DFT results

Calculations on BLiSe3 (P-1) with HSE06 yield a calculated direct gap E_g^dir of 2.39 eV and a calculated E_gap with SO coupling of 2.30 eV.
With HSE06, we obtain for CdClSb (Ima2) a calculated direct gap E_g^dir of 0.84 eV, a calculated E_gap with SO coupling of 0.66 eV and a calculated minimum direct band gap with spin-orbit coupling of 0.80 eV.
Calculations on La3Mg2O9Ta (P2_1/c) with HSE06 yield a calculated direct gap E_g^dir of 5.35 eV, a calculated E_gap with SO coupling of 5.28 eV and a calculated minimum direct band gap with spin-orbit coupling of 5.32 eV. As measured, LaMg0.6667Ta0.3333O3 (alloy, perovskite) has an optical gap of 4.6 eV (powder, diffuse reflectance).
Calculations on C18H11BrCl2N2O (P-1) with HSE06 yield a calculated direct gap E_g^dir of 3.34 eV and a calculated E_gap with SO coupling of 3.26 eV.
With r²SCAN+rVV10, we obtain for C16H20Cu2MgN2O22 (P-1) a calculated direct gap E_g^dir of 1.94 eV.
Calculations on C6H16Cl4N2O4Pd (P-1) with HSE06 yield a calculated direct gap E_g^dir of 3.59 eV and a calculated E_gap with SO coupling of 3.49 eV.
With r²SCAN+rVV10, we obtain for Cs3O4 (Fdd2) a calculated direct gap E_g^dir of 0.13 eV.
Calculations on Cl4Cs2O2U (C2/m) with HSE06 yield a calculated direct gap E_g^dir of 4.19 eV, a calculated E_gap with SO coupling of 3.85 eV and a calculated minimum direct band gap with spin-orbit coupling of 3.86 eV.
With HSE06, we obtain for Hf2N2O (P1) a calculated direct gap E_g^dir of 3.12 eV, a calculated E_gap with SO coupling of 3.05 eV and a calculated minimum direct band gap with spin-orbit coupling of 3.12 eV.
Calculations on AgCu2TaS4 (I-42m) with HSE06 yield a calculated direct gap E_g^dir of 1.73 eV, a calculated E_gap with SO coupling of 1.49 eV and a calculated minimum direct band gap with spin-orbit coupling of 1.69 eV.
Calculations on ClCs3F6 (Immm) with HSE06 yield a calculated direct gap E_g^dir of 4.27 eV and a calculated E_gap with SO coupling of 4.22 eV.
Calculations on BaO7Si2Zr (C2) with HSE06 yield a calculated direct gap E_g^dir of 6.28 eV and a calculated E_gap with SO coupling of 6.07 eV.
With r²SCAN+rVV10, we obtain for Am4Br6O (P6_3mc) a calculated direct gap E_g^dir of 0.75 eV and a calculated E_gap with SO coupling of 0.24 eV.
With r²SCAN+U, we obtain for Co4Ni3O12Y (Im-3) a calculated direct gap E_g^dir of 1.18 eV.
With HSE06, we obtain for F6In2Ti (P-3m1) a calculated direct gap E_g^dir of 3.55 eV and a calculated E_gap with SO coupling of 3.54 eV.
Calculations on C12H12CoN4O4 (C2/c) with HSE06 yield a calculated direct gap E_g^dir of 3.58 eV.
With r²SCAN+U, we obtain for BiInMn2O6 (R3) a calculated direct gap E_g^dir of 0.81 eV and a calculated E_gap with SO coupling of 0.47 eV.
Calculations on CsI6NaSn (P312) with r²SCAN+rVV10 yield a calculated direct gap E_g^dir of 1.38 eV and a calculated E_gap with SO coupling of 1.17 eV.
With HSE06, we obtain for Cs2S2SiTe (C2/m) a calculated direct gap E_g^dir of 3.32 eV, a calculated E_gap with SO coupling of 3.19 eV and a calculated minimum direct band gap with spin-orbit coupling of 3.19 eV.
With r²SCAN, we obtain for BaCd(SO4)2 (C2/m) a calculated direct gap E_g^dir of 5.22 eV.
Calculations on NaCuThSe3 (Cmcm) with HSE06 yield a calculated direct gap E_g^dir of 2.40 eV, a calculated E_gap with SO coupling of 2.27 eV and a calculated minimum direct band gap with spin-orbit coupling of 2.38 eV.
With HSE06, we obtain for Cl2CuN4S4 (Pnma) a calculated direct gap E_g^dir of 2.76 eV.
With HSE06, we obtain for BaPRbSe4 (P2_1/m) a calculated direct gap E_g^dir of 2.33 eV and a calculated E_gap with SO coupling of 2.32 eV.
With HSE06, we obtain for Ba2MnS5Zr (Cmc2_1) a calculated direct gap E_g^dir of 1.75 eV.
With HSE06, we obtain for Ba6SSe2Te3 (C2/m) a calculated direct gap E_g^dir of 2.48 eV, a calculated E_gap with SO coupling of 2.11 eV and a calculated minimum direct band gap with spin-orbit coupling of 2.30 eV.
Calculations on Mo2RuSe4 (P-1) with r²SCAN yield a calculated direct gap E_g^dir of 0.71 eV. Experimentally, Mo2RuSe4 (Chevrel phase, R-3) has a band gap of 1.3 eV.
Calculations on MgO3Sn (I4/mcm) with HSE06 yield a calculated direct gap E_g^dir of 3.57 eV, a calculated E_gap with SO coupling of 3.29 eV and a calculated minimum direct band gap with spin-orbit coupling of 3.57 eV. When MgO3Sn (phase not stated) is measured, the optical gap is 3.38 eV (film, direct allowed, spray-deposited from 1:1 Mg:Sn solution, annealed at 500 C, Tauc plot).
With r²SCAN, we obtain for CoOSeSr (P6_3mc) a calculated direct gap E_g^dir of 1.37 eV.
With HSE06, we obtain for KY(BH4)4 (Cmcm) a calculated direct gap E_g^dir of 7.32 eV and a calculated E_gap with SO coupling of 7.31 eV.
With HSE06, we obtain for C10H10ClFN2OS (P-1) a calculated direct gap E_g^dir of 3.70 eV and a calculated E_gap with SO coupling of 3.68 eV.
Calculations on AuNaO8S2 (P2_1/c) with HSE06 yield a calculated direct gap E_g^dir of 3.53 eV, a calculated E_gap with SO coupling of 3.58 eV and a calculated minimum direct band gap with spin-orbit coupling of 3.59 eV.
With HSE06, we obtain for CScSeY (P-3m1) a calculated direct gap E_g^dir of 1.06 eV, a calculated E_gap with SO coupling of 0.17 eV and a calculated minimum direct band gap with spin-orbit coupling of 1.05 eV.